First-principles data

## diamond cubic silicon, Cu in an interstitial position next to substitutional Zn, charge +1, spin 1, about C3v symmetry, nucleus: Si with 3 Si at 2.35 Å, 1 Zn at 2.55 Å and 1 Cu at 2.58 Å, with the most spin, mean of 3 alike
r2SCAN on HSE06 geometries results
remark: the ground state is unsure; probably depends on the cell's size
Voronoi spin population of the atom: 0.166 electrons

## 4H-silicon carbide, Si vacancy next to a C-on-Si antisite defect, 4H polytype, charge -2, spin 1, on the hexagonal site of Si and the quasi-cubic site of Si, about C1 symmetry, nucleus: C with 4 C at 1.57 to 1.69 Å, part of the defect, 1.57 Å from the atom with the most spin
r2SCAN on HSE06 geometries results
Voronoi spin population of the atom: -0.017 electrons

## monoclinic hafnium dioxide in P21/c, Cu atom occupying a Hf lattice site, charge +1, spin 1, about C1 symmetry, nucleus: Cu with 4 O at 1.80 to 1.84 Å, part of the defect, 1.84 Å from the atom with the most spin
PBEsol on HSE06 geometries results
remark: a lower, rearranged state exists; the ground state is unsure
Voronoi spin population of the atom: 0.049 electrons

## β-Si3N4 in P63/m, P on Si's site next to P on Si's site, charge -1, spin 1/2, about C1 symmetry, nucleus: P with 4 N at 1.54 to 1.70 Å, part of the defect, 4.57 Å from the atom with the most spin
HSE06 results
remark: this charge is never the stable one
Voronoi spin population of the atom: 0.000 electrons

## α-quartz SiO2 in P3221, Al on Si's site next to F on O's site, charge -1, spin 1/2, about C1 symmetry, nucleus: F with 1 Al at 1.76 Å, part of the defect, 2.08 Å from the atom with the most spin
PBEsol on HSE06 geometries results
remark: this charge is never the stable one
Voronoi spin population of the atom: 0.142 electrons